Computed values

DFT (PBEsol) run on 4H-SiC (P63mc), O migration by the vacancy mechanism, path: the lowest for long-range travel within one plane, on C's site, paired with a vacancy of C, charge 0 (remark: a rival form or path lies close; not checked against measurements) finished: lowest principal component of the activation elastic dipole tensor, transition state minus the orientation average of the ground state (positive if the crystal expands) = -12.1 eV, intermediate principal value of the saddle-point elastic dipole tensor relative to the orientation-averaged ground state (positive = expansive) = 6.3 eV, highest principal value of the activation elastic dipole tensor (saddle point minus orientation-averaged ground state, positive for expansion) = 15.1 eV
r2SCAN ΔSCF on r2SCAN+rVV10 geometries run on Si(100)-2×1 surface saturated with H–Si–Si–NH2 dimers, all oriented the same way within a row, In atom (bonded to 3 C, and to N of the surface) of intact adsorbed InMe3, adsorbed at an areal density of 0.85/nm² (remark: its lab check passed, but had no case like this; its calibration, in a metal, may not carry over) finished: In 3d5/2 binding energy (referenced to the vacuum level of the adsorbate-free surface, calibrated to one measured line) = 447.82 eV
optB88-vdW//rev-vdW-DF2 run on dissociation of adsorbed CH3CH(CH3)N into adsorbed CH3C(CH3)N and H on the Ni/Si-terminated NiSi(111) surface (remark: the same calculation in rev-vdW-DF2 missed its lab check) finished: barrier height from the adsorbed reactant to the transition state = 0.55 eV
RPBE on r2SCAN+rVV10 geometries run on orthorhombic (Pca2_1) Hf0.5Zr0.5O2(001) ferroelectric capacitor with Mo(110) electrodes at zero bias, 8 cation planes thick, ordered alloy, bcc Mo strained to fit the film, abrupt single-domain model, polarization counted from cubic fluorite, with 1 O added for each outermost cation at its top interface, polarized away from the top interface (remark: the same calculation in HSE06 missed its lab check) finished: electron Schottky barrier height with polarization pointing away from the interface = 1.71 eV, electron Schottky barrier height with polarization pointing toward the interface = 1.22 eV, hole Schottky barrier height with polarization pointing away from the interface = 2.43 eV, hole barrier Φh at the interface with positive bound polarization charge = 2.92 eV
transition-state theory on HSE06-D3(BJ)//r2SCAN+rVV10 run on amorphous Al2O3 with 7.2 OH per nm², Mo(CO)6 adsorbed on a full inhibitor layer of butanoic acid (bound by nPrCOOH + OH* → C4H7O2* + H2O; 4.5 per nm²), less one molecule per cell,, 1.11 nm² cell, gas at 10 Pa (remark: not checked against measurements; one patch of a glass that a learned potential made; the reference layer relaxed to a lower form; the slab has a lower form; with estimated vibrations) finished: log10 of the equilibrium fractional coverage of the molecular (non-dissociated) precursor state at 250 °C, ignoring its reactions = -4.9
r2SCAN+rVV10 run on wurtzite GaN with Sc on 8.33% of the cation sites, (0001) film at +3% biaxial strain, one quasi-random Ga44Sc4N48 cell (remark: not checked against measurements) finished: static dielectric constant in the c-plane, strain-clamped = 10.80, clamped static relative permittivity along the c axis = 11.86
rev-vdW-DF2 run on adsorbed atomic H on Si-terminated tetragonal-phase MoSi2(112) precovered with 12.1 × 10¹⁴ Si atoms/cm², slab area 1.24 × 10⁻¹⁴ cm² per cell (remark: the surface itself rearranges; the layer rearranges into a lower form than its reference) finished: nearest surface Si distance from adsorbate H = 1.50 angstrom
DFT (r2SCAN) run on IGZO (P2/m), silicon-vacancy pair (Si(Ga)–V(Zn)), ordered rows of gallium and zinc, defect charge -1 finished: O Bader charge (one atom, 1.1 Å from the defect center) = -1.49 e, average partial charge from Bader analysis of 2 oxygen atoms 2.4 Å away from the defect center = -1.49 e, O Bader charge (one atom, 2.5 Å from the defect center) = -1.22 e, O Bader charge (one atom, 2.8 Å from the defect center) = -1.27 e, Ga Bader charge (one atom, 2.8 Å from the defect center) = 1.95 e, average partial charge from Bader analysis of 2 zinc atoms 2.8 Å away from the defect center = 1.33 e
B2GP-PLYP-D3(BJ)//ωB97X-D3(BJ) run on gas-phase dissociative ionization e⁻ + HfCp(OMe) → Hf(OMe)⁺ + Cp + 2 e⁻ (remark: not checked against measurements) finished: reaction threshold energy from thermochemistry at 0 K = 10.43 eV
DFT (r2SCAN) run on hcp Ru (10-11)[1-210] symmetric tilt grain boundary containing Ni, Γ = 1/0.66 atoms/nm² (remark: not checked against measurements) finished: free-surface segregation energy, ΔE_seg^FS, relative to substitutional solute in bulk Ru, for the lowest-energy site on either fracture surface (negative = segregation favored) = -0.66 eV
r2SCAN+rVV10 run on a-HfO2 with a surface OH coverage of 6.7 per nm², imidazole adsorbed, 1.19 nm² of surface per supercell (remark: one patch of a glass that a learned potential made) finished: difference in cell dipole moment, after minus before adsorption (positive if its positive end points outward) = 0.20 e Å, ZPE correction to the adsorption energy = 0.07 eV, adsorption entropy from harmonic vibrational frequencies at 250 °C and 1 bar = -180 J/(mol K)
r2SCAN+rVV10 run on Cr-doped, O-deficient tetragonal HfO2 (P42/nmc) with Cr on 12.5% of cation sites and compensating vacancies on 3.12% of O sites, zero stress, one Hf28Cr4O62 special quasirandom structure (SQS) (remark: the tetragonal cell is distorted, and is tetragonal only on average) finished: theoretical density = 9.895 g cm⁻³, effective polar optical phonon frequency = 280 1/cm
rev-vdW-DF2//r2SCAN+rVV10 run on Cu(111) (clean surface), bis(cyclopentadienyl)dimethylhafnium adsorbed, 0.88 nm² of surface per supercell (remark: this method missed its lab check on desorption) finished: energy change on adsorption of the intact molecule (negative if bound) = -0.69 eV
HSE06 on r2SCAN+rVV10 geometries run on Ruddlesden–Popper (RP) compound Ba2ZrO4, epitaxial (001) film, 0% in-plane biaxial strain, I4/mmm symmetry (remark: not checked against measurements; functionals give different space groups) finished: calculated band gap = 4.6 eV
LAK on r2SCAN geometries run on In-Ga-O in the amorphous phase (In:Ga at. ratio 3:1), In atom (bonded to 6 O; 3.22 Å from the defect) at interstitial H (charge -1; as a hydroxyl; nearest metals In at 2.5 Å, In at 2.5 Å, In at 2.8 Å, In at 3.0 Å and In at 3.1 Å) (remark: such values missed their lab check, which had only other elements; a learned potential made the glass; it may ionize in a larger cell; metals trap two of the electrons, and in HSE06 such forms are almost never as stable as charge +1; includes a lasting rearrangement of the glass) finished: C_Q (e²qQ/h) of ¹¹⁵In = 269 MHz
r2SCAN-D4//ωB97X-D3(BJ) run on dissociative electron attachment to gas-phase TiCl3(OAc) forming OAc⁻ and TiCl3 (remark: not checked against measurements) finished: reaction threshold energy from thermochemistry at 0 K = 1.18 eV
transition-state theory on r2SCAN+rVV10 run on α-quartz SiO2(10-10) with 7.6 vicinal silanols per nm², reaction O-H* + HfCl4 → O-HfCl3* + HCl (first ligand exchange), slab model with a 1.31 nm² lateral cell (remark: this method missed its lab check on barriers; a lower path may exist) finished: log10 r (r in s⁻¹ per free site), from the gas phase at 1 Torr and 300 °C = 4.0, log10 r (r in s⁻¹ per free site), from the gas phase at 1 Torr and 400 °C = 3.7, log10 k (s⁻¹) for barrier crossing from the adsorbed state, 100 °C = 4.3, log10 k (s⁻¹) for barrier crossing from the adsorbed state, 200 °C = 6.3, log10 k (s⁻¹) for barrier crossing from the adsorbed state, 300 °C = 7.6, log10 k (s⁻¹) for barrier crossing from the adsorbed state, 400 °C = 8.5
ωB97M-V with measured sublimation enthalpies and rev-vdW-DF2's formation energy of the solid run on the reaction 3 Ir(CH2CHCH2)(CO)3(g) + 10 SiH3Cl(g) → Ir3Si5(s) + 3 CH3CHCH2(g) + 5 SiCl2(g) + 9 CO(g) + 27/2 H2(g) (remark: this method missed its lab check) finished: heat of reaction at 298 K (ΔH) = 2.85 eV
r2SCAN ΔSCF on r2SCAN+rVV10 geometries run on clean RuAl(110) surface, Sn atom (bonded to 4 N, and to 2 Al and 2 Ru of the surface) of intact adsorbed Sn(NMe2)4, adsorbed at an areal density of 1.00/nm² (remark: its lab check passed, but had no case like this; partly dissociated, with a bond stretched by over 18%; its calibration, in a metal, may not carry over; at best metastable, as a reacted form is lower) finished: Sn 3d5/2 BE (vs. EF, one-point calibration to experiment) = 485.62 eV
B2GP-PLYP-D3(BJ)//ωB97X-D3(BJ) run on gas-phase dissociative ionization e⁻ + GaH2(NEtMe) → GaH(NEtMe) + H⁺ + 2 e⁻ (remark: not checked against measurements) finished: reaction threshold energy from thermochemistry at 0 K = 16.99 eV
r2SCAN+rVV10 run on polar Pca2₁ phase of HfO2 with 3.12 cat.% Ca and compensating vacancies on 1.56% of O sites, (111) film, -1% epitaxial strain, one Hf31CaO63 SQS supercell finished: unit-cell volume per cation site = 32.91 Å³, average anion off-centering along the polar direction, relative to the fluorite sites = 0.283 angstrom, mean in-plane stress (tensile positive) = -3.9 GPa
rev-vdW-DF2 run on Ta on Mo's site beside a vacancy of Te in free-standing monolayer 2H-MoTe2 (remark: such values missed their lab check) finished: (-2/-1) CTL above the VBM = 1.76 eV, (-2/-1) CTL below the CBM = -0.65 eV, (-1/-2) charge transition level relative to the vacuum level = -3.32 eV
DFT (PBEsol) run on polar Pca2₁ HfO2 with cation-site fractions of 9.38% Sc and 9.38% P, zero stress, one Hf26Sc3P3O64 special quasirandom structure (SQS) (remark: not checked against measurements) finished: a-axis length = 5.260 angstrom, b-axis length = 5.004 angstrom, lattice constant c = 5.054 angstrom
HSE06-D3(BJ)//r2SCAN+rVV10 with a ωB97M-V cluster correction run on Cl-terminated Ge(001)-(2×1) except at the reaction site, reaction GeH4(g) → GeH3* + H* (dissociative adsorption) at the two atoms of one dimer (bare Ge and bare Ge), slab model with a 2.56 nm² lateral cell (remark: not checked against measurements; other bonds change too; the product isn't quite the equation's) finished: energy of the product relative to the separated reactants = -0.17 eV